## Mg3CoMn6O16 (P3m1)
PBEsol results
remark: not the ground state
bulk modulus K: 160 GPa